## reaction cyclo[CH(SiH)CHCHCHCH]* → cyclo[CH(Si)CHCHCHCH]* + H* on Si-terminated ZrSi2(021) (axes c < a < b)
harmonic transition-state theory on optB88-vdW//rev-vdW-DF2 results
remark: the same calculation in rev-vdW-DF2 missed its lab check on barriers; the barrier may be too low, as DFT didn't follow the whole path
log10 k_fwd (s⁻¹) at 200 °C: 11.1
log10 k_fwd (s⁻¹) at 300 °C: 11.8
log10 k_fwd (s⁻¹) at 400 °C: 12.3
log10 of the backward rate constant in site⁻¹ s⁻¹ at 300 °C and unit coverages: 5.9

## reaction TiNBr* + H* → TiN* + HBr* on N/Ti-terminated TiN(100)
harmonic transition-state theory on optB88-vdW//rev-vdW-DF2 results
remark: the same calculation in rev-vdW-DF2 missed its lab check on barriers; freeing the products takes more than this barrier; only an estimate, as no saddle converged; a reactant or product has no intact minimum
log10 of the forward reaction rate per site in s⁻¹ at unit coverages and 200 °C: -10.4
log10 of the forward reaction rate per site in s⁻¹ at unit coverages and 300 °C: -6.4
log10 of the forward reaction rate per site in s⁻¹ at unit coverages and 400 °C: -3.5

## the reaction cyclo[C(C(CH2)(CH3))CHCHC(CH3)CHCH]* → cyclo[C(C(CH)(CH3))CHCHC(CH3)CHCH]* + H* on Ru(10-11)
harmonic transition-state theory on r2SCAN+rVV10//rev-vdW-DF2 results
remark: the same calculation in rev-vdW-DF2 missed its lab check on barriers
log10 k_fwd (s⁻¹) at 200 °C: 9.6
log10 k_fwd (s⁻¹) at 300 °C: 10.3
log10 k_fwd (s⁻¹) at 400 °C: 10.8
log10 of the backward rate constant in site⁻¹ s⁻¹ at 300 °C and unit coverages: 6.9
log₁₀ of the surface reaction probability per collision from the gas phase at 300 °C: 0.0

## the reaction SiH4* + Cl* → SiH3* + HCl* on Sc/Si-terminated ScSi(010) (axes c < a < b)
harmonic transition-state theory on r2SCAN+rVV10//rev-vdW-DF2 results
remark: the same calculation in rev-vdW-DF2 missed its lab check on barriers; the program warned about an electronic state; freeing the products takes more than this barrier; probably too high; no saddle, and the path may rise further; a reactant or product has no intact minimum
log10 of the forward reaction rate per site in s⁻¹ at unit coverages and 200 °C: -12.9
log10 of the forward reaction rate per site in s⁻¹ at unit coverages and 300 °C: -8.1
log10 of the forward reaction rate per site in s⁻¹ at unit coverages and 400 °C: -4.8

## reaction Mo((CH3)3CN)2Cl* → Mo((CH3)3CN)Cl* + (CH3)3CN* on Mo(110)
harmonic transition-state theory on RPBE//rev-vdW-DF2 results
remark: the saddle has no imaginary mode on a rigid slab
log10 k_fwd (s⁻¹) at 200 °C: 5.9
log10 k_fwd (s⁻¹) at 300 °C: 6.9
log10 k_fwd (s⁻¹) at 400 °C: 7.7
log10 of the backward rate constant in site⁻¹ s⁻¹ at 300 °C and unit coverages: -3.6

## reaction Co(iPr-amd)* + O* → Co(CH3CH(CH2)NC(CH3)NCH(CH3)CH3)* + OH* on Co(0001), iPr-amd: N,N'-diisopropylacetamidinate
harmonic transition-state theory on r2SCAN+rVV10//rev-vdW-DF2 results
remark: the same calculation in rev-vdW-DF2 missed its lab check on barriers; its magnetic state may differ from rev-vdW-DF2's
log10 of the forward reaction rate per site in s⁻¹ at unit coverages and 200 °C: 0.6
log10 of the forward reaction rate per site in s⁻¹ at unit coverages and 300 °C: 2.6
log10 of the forward reaction rate per site in s⁻¹ at unit coverages and 400 °C: 4.1
log10 of the backward rate constant in site⁻¹ s⁻¹ at 300 °C and unit coverages: 1.8

## the reaction CHC(CF3)O* → CC(CF3)O* + H* on Rh(211)
harmonic transition-state theory on rev-vdW-DF2 results
remark: this method missed its lab check on barriers
log10 k_fwd (s⁻¹) at 200 °C: 13.0
log10 k_fwd (s⁻¹) at 300 °C: 13.1
log10 k_fwd (s⁻¹) at 400 °C: 13.1
log10 of the backward rate constant in site⁻¹ s⁻¹ at 300 °C and unit coverages: 6.5

## reaction Al(iPr-amd)(CH3)* → Al(iPr-amd)* + CH3* on Cu(111), iPr-amd: N,N'-diisopropylacetamidinate
harmonic transition-state theory on optB88-vdW//rev-vdW-DF2 results
remark: the same calculation in rev-vdW-DF2 missed its lab check on barriers
log10 k_fwd (s⁻¹) at 200 °C: 5.2
log10 k_fwd (s⁻¹) at 300 °C: 6.6
log10 k_fwd (s⁻¹) at 400 °C: 7.6
log10 of the backward rate constant in site⁻¹ s⁻¹ at 300 °C and unit coverages: 10.8

## decomposition of surface-bound SiF to F* and Si* on Si-terminated Mo5Si3 (110)
harmonic transition-state theory on rev-vdW-DF2 results
remark: this method missed its lab check on barriers; the saddle has no imaginary mode on a rigid slab
log10 k_fwd (s⁻¹) at 200 °C: 1.1
log10 k_fwd (s⁻¹) at 300 °C: 3.1
log10 k_fwd (s⁻¹) at 400 °C: 4.5
log10 of the backward rate constant in site⁻¹ s⁻¹ at 300 °C and unit coverages: 7.5

## elementary step Al(C2H5)Cl2* → AlCl2* + C2H5* on NiAl(110) with mixed Al/Ni termination
harmonic transition-state theory on r2SCAN+rVV10//rev-vdW-DF2 results
remark: the same calculation in rev-vdW-DF2 missed its lab check on barriers
log10 k_fwd (s⁻¹) at 200 °C: 5.0
log10 k_fwd (s⁻¹) at 300 °C: 6.3
log10 k_fwd (s⁻¹) at 400 °C: 7.2
log10 of the backward rate constant in site⁻¹ s⁻¹ at 300 °C and unit coverages: 10.1
log₁₀ of the surface reaction probability per collision from the gas phase at 300 °C: 0.0

## the reaction SiCl2F* → SiCl2* + F* on Si-terminated hexagonal MoSi2(10-11)
harmonic transition-state theory on optB88-vdW//rev-vdW-DF2 results
remark: the same calculation in rev-vdW-DF2 missed its lab check on barriers
log10 k_fwd (s⁻¹) at 200 °C: 11.6
log10 k_fwd (s⁻¹) at 300 °C: 11.8
log10 k_fwd (s⁻¹) at 400 °C: 11.9
log10 of the backward rate constant in site⁻¹ s⁻¹ at 300 °C and unit coverages: 9.4

## the reaction SiBr2CH3* → SiBrCH3* + Br* on Si-terminated HfSi(210) (axes b < c < a)
harmonic transition-state theory on rev-vdW-DF2 results
remark: this method missed its lab check on barriers
log10 k_fwd (s⁻¹) at 200 °C: 12.1
log10 k_fwd (s⁻¹) at 300 °C: 12.2
log10 k_fwd (s⁻¹) at 400 °C: 12.3
log10 of the backward rate constant in site⁻¹ s⁻¹ at 300 °C and unit coverages: 10.4

## SiCH2CHCH2(ads) → CH2CHCH2(ads) + Si(ads) on Si-terminated CoSi2(111)
harmonic transition-state theory on RPBE//rev-vdW-DF2 results
log10 k_fwd (s⁻¹) at 200 °C: 4.6
log10 k_fwd (s⁻¹) at 300 °C: 6.0
log10 k_fwd (s⁻¹) at 400 °C: 7.0
log10 of the backward rate constant in site⁻¹ s⁻¹ at 300 °C and unit coverages: 10.8

## reaction W((CH3)3CN)(N(CH3)2)2* → W(N(CH3)2)2* + (CH3)3CN* on Si-terminated tetragonal WSi2(112)
harmonic transition-state theory on RPBE//rev-vdW-DF2 results
log10 k_fwd (s⁻¹) at 200 °C: -1.0
log10 k_fwd (s⁻¹) at 300 °C: 1.5
log10 k_fwd (s⁻¹) at 400 °C: 3.2
log10 of the backward rate constant in site⁻¹ s⁻¹ at 300 °C and unit coverages: 0.8

## reaction Al(N(CH3)2)(EtCp)* → Al(N(CH3)2)* + (EtCp)* on Al/Co-terminated CoAl(110)
harmonic transition-state theory on optB88-vdW//rev-vdW-DF2 results
remark: the same calculation in rev-vdW-DF2 missed its lab check on barriers; the program warned about an electronic state
log10 k_fwd (s⁻¹) at 200 °C: 10.8
log10 k_fwd (s⁻¹) at 300 °C: 11.4
log10 k_fwd (s⁻¹) at 400 °C: 11.8
log10 of the backward rate constant in site⁻¹ s⁻¹ at 300 °C and unit coverages: 8.5

## SiHI2(ads) → SiI2(ads) + H(ads) on Si-terminated PtSi(011) (axes b < a < c)
harmonic transition-state theory on RPBE//rev-vdW-DF2 results
log10 k_fwd (s⁻¹) at 200 °C: 5.0
log10 k_fwd (s⁻¹) at 300 °C: 6.5
log10 k_fwd (s⁻¹) at 400 °C: 7.5
log10 of the backward rate constant in site⁻¹ s⁻¹ at 300 °C and unit coverages: 5.2

## SiCl2I* → SiClI* + Cl* on Ni/Si-terminated NiSi(111)
harmonic transition-state theory on optB88-vdW//rev-vdW-DF2 results
remark: the same calculation in rev-vdW-DF2 missed its lab check on barriers
log10 k_fwd (s⁻¹) at 200 °C: 10.5
log10 k_fwd (s⁻¹) at 300 °C: 10.9
log10 k_fwd (s⁻¹) at 400 °C: 11.1

## CH3CH2CHC* → CH3CHCHC* + H* on Al/Rh-terminated RhAl(110)
harmonic transition-state theory on optB88-vdW//rev-vdW-DF2 results
remark: the same calculation in rev-vdW-DF2 missed its lab check on barriers
log10 k_fwd (s⁻¹) at 200 °C: 4.5
log10 k_fwd (s⁻¹) at 300 °C: 5.9
log10 k_fwd (s⁻¹) at 400 °C: 6.9
log10 of the backward rate constant in site⁻¹ s⁻¹ at 300 °C and unit coverages: 7.3

## the reaction BN* → B* + N* on Si-terminated NiSi2(111)
harmonic transition-state theory on RPBE//rev-vdW-DF2 results
remark: the surface itself rearranges
log10 k_fwd (s⁻¹) at 200 °C: -10.9
log10 k_fwd (s⁻¹) at 300 °C: -6.9
log10 k_fwd (s⁻¹) at 400 °C: -4.0

## reaction Cu(iPr-amd)* → Cu* + iPr-amd* on Al-terminated θ-CuAl2(001) precovered with 3.8 CH3 per nm², 1.83 nm² cell, iPr-amd: N,N'-diisopropylacetamidinate
harmonic transition-state theory on r2SCAN+rVV10//rev-vdW-DF2 results
remark: the same calculation in rev-vdW-DF2 missed its lab check on clean surfaces' barriers; the surface itself rearranges; the layer rearranges into a lower form than its reference; the search may have missed a lower arrangement of the layer; may be too fast, as any rise to the separated fragments isn't counted
log10 k_fwd (s⁻¹) at 200 °C: 2.9
log10 k_fwd (s⁻¹) at 300 °C: 4.5
log10 k_fwd (s⁻¹) at 400 °C: 5.7
log10 of the reactive sticking probability at 300 °C, assuming no blocking by the layer: 0.0

## IrO(CH2CHCH2)* → IrO* + CH2CHCH2* on Ir(111)
harmonic transition-state theory on RPBE//rev-vdW-DF2 results
log10 k_fwd (s⁻¹) at 200 °C: 8.1
log10 k_fwd (s⁻¹) at 300 °C: 8.9
log10 k_fwd (s⁻¹) at 400 °C: 9.5
log10 of the backward rate constant in site⁻¹ s⁻¹ at 300 °C and unit coverages: 3.3

## CHCHC* → CHCC* + H* on the Al-terminated Al3Ti(110) surface
harmonic transition-state theory on rev-vdW-DF2 results
remark: this method missed its lab check on barriers; the surface itself rearranges; the saddle is mainly another motion than the bond's breaking
log10 k_fwd (s⁻¹) at 200 °C: 0.9
log10 k_fwd (s⁻¹) at 300 °C: 3.0
log10 k_fwd (s⁻¹) at 400 °C: 4.6
log10 of the backward rate constant in site⁻¹ s⁻¹ at 300 °C and unit coverages: 3.9

## surface reaction C5H5* + O* → cyclo[CCHCHCHCH]* + OH* over Ni(111)
harmonic transition-state theory on r2SCAN+rVV10//rev-vdW-DF2 results
remark: the same calculation in rev-vdW-DF2 missed its lab check on barriers
log10 of the forward reaction rate per site in s⁻¹ at unit coverages and 200 °C: 0.2
log10 of the forward reaction rate per site in s⁻¹ at unit coverages and 300 °C: 2.4
log10 of the forward reaction rate per site in s⁻¹ at unit coverages and 400 °C: 4.0
log10 of the backward rate constant in site⁻¹ s⁻¹ at 300 °C and unit coverages: 8.3

## SiH2 loss from the ring (cyclo[CH(SiH2)CHCHCHCH]* → (Cp)* + SiH2*) on the Si-terminated (011) face of IrSi with axes b < a < c
harmonic transition-state theory on r2SCAN+rVV10//rev-vdW-DF2 results
remark: the same calculation in rev-vdW-DF2 missed its lab check on barriers; the saddle is mainly another motion than the bond's breaking
log10 k_fwd (s⁻¹) at 200 °C: 6.3
log10 k_fwd (s⁻¹) at 300 °C: 7.5
log10 k_fwd (s⁻¹) at 400 °C: 8.3
log10 of the backward rate constant in site⁻¹ s⁻¹ at 300 °C and unit coverages: 9.1

## reaction of Ti(N(CH3)2)2Cl2* with AlCl2* to give Ti(N(CH3)2)2Cl* and AlCl3* on Al-terminated γ-TiAl(110)
harmonic transition-state theory on rev-vdW-DF2 results
remark: this method missed its lab check on barriers
log10 of the forward reaction rate per site in s⁻¹ at unit coverages and 200 °C: 7.6
log10 of the forward reaction rate per site in s⁻¹ at unit coverages and 300 °C: 8.4
log10 of the forward reaction rate per site in s⁻¹ at unit coverages and 400 °C: 9.0
log10 of the backward rate constant in site⁻¹ s⁻¹ at 300 °C and unit coverages: 7.8

## W(C2H5)F3* → W(C2H5)F2* + F* on W(110)
harmonic transition-state theory on optB88-vdW//rev-vdW-DF2 results
remark: the same calculation in rev-vdW-DF2 missed its lab check on barriers
log10 k_fwd (s⁻¹) at 200 °C: 5.6
log10 k_fwd (s⁻¹) at 300 °C: 6.9
log10 k_fwd (s⁻¹) at 400 °C: 7.9
log10 of the backward rate constant in site⁻¹ s⁻¹ at 300 °C and unit coverages: 5.1

## the reaction Al(C2H5)2(Cp)* → Al(C2H5)(Cp)* + C2H5* on Al-terminated RuAl(100)
harmonic transition-state theory on r2SCAN+rVV10//rev-vdW-DF2 results
remark: the same calculation in rev-vdW-DF2 missed its lab check on barriers
log10 k_fwd (s⁻¹) at 200 °C: 4.1
log10 k_fwd (s⁻¹) at 300 °C: 5.7
log10 k_fwd (s⁻¹) at 400 °C: 6.8
log10 of the backward rate constant in site⁻¹ s⁻¹ at 300 °C and unit coverages: 6.4
log₁₀ of the surface reaction probability per collision from the gas phase at 300 °C: 0.0

## the reaction Rh(Me-amd)* → Rh* + Me-amd* on Si-terminated MnP-type RhSi(011) (axes b < a < c), Me-amd: N,N'-dimethylacetamidinate
harmonic transition-state theory on optB88-vdW//rev-vdW-DF2 results
remark: the same calculation in rev-vdW-DF2 missed its lab check on barriers
log10 k_fwd (s⁻¹) at 200 °C: 4.7
log10 k_fwd (s⁻¹) at 300 °C: 6.1
log10 k_fwd (s⁻¹) at 400 °C: 7.0
log10 of the backward rate constant in site⁻¹ s⁻¹ at 300 °C and unit coverages: 8.7

## reaction CHNH* → CH* + NH* on Si/Ti-terminated C54-TiSi2(131) (axes a < b < c)
harmonic transition-state theory on r2SCAN+rVV10//rev-vdW-DF2 results
remark: the same calculation in rev-vdW-DF2 missed its lab check on barriers
log10 k_fwd (s⁻¹) at 200 °C: 1.0
log10 k_fwd (s⁻¹) at 300 °C: 3.2
log10 k_fwd (s⁻¹) at 400 °C: 4.8
log10 of the backward rate constant in site⁻¹ s⁻¹ at 300 °C and unit coverages: -8.3

## CH3NH2* → CH2NH2* + H* on Al/Ir-terminated IrAl(110)
harmonic transition-state theory on RPBE//rev-vdW-DF2 results
log10 k_fwd (s⁻¹) at 200 °C: 3.0
log10 k_fwd (s⁻¹) at 300 °C: 4.6
log10 k_fwd (s⁻¹) at 400 °C: 5.8
log10 of the backward rate constant in site⁻¹ s⁻¹ at 300 °C and unit coverages: 3.4
log₁₀ of the surface reaction probability per collision from the gas phase at 300 °C: -8.6

## elementary step SiFN(CH3)2* → N(CH3)2* + SiF* on CoSi(100) with mixed Co/Si termination
harmonic transition-state theory on RPBE//rev-vdW-DF2 results
log10 k_fwd (s⁻¹) at 200 °C: 3.7
log10 k_fwd (s⁻¹) at 300 °C: 5.4
log10 k_fwd (s⁻¹) at 400 °C: 6.6
log10 of the backward rate constant in site⁻¹ s⁻¹ at 300 °C and unit coverages: 7.2

## the reaction SiI2N(C(CH3)(NCH(CH3)2))(CH(CH3)2)* → SiIN(C(CH3)(NCH(CH3)2))(CH(CH3)2)* + I* on Ni-terminated δ-Ni2Si(100) (axes b < a < c)
harmonic transition-state theory on RPBE//rev-vdW-DF2 results
log10 k_fwd (s⁻¹) at 200 °C: 9.7
log10 k_fwd (s⁻¹) at 300 °C: 10.1
log10 k_fwd (s⁻¹) at 400 °C: 10.5
log10 of the backward rate constant in site⁻¹ s⁻¹ at 300 °C and unit coverages: -1.5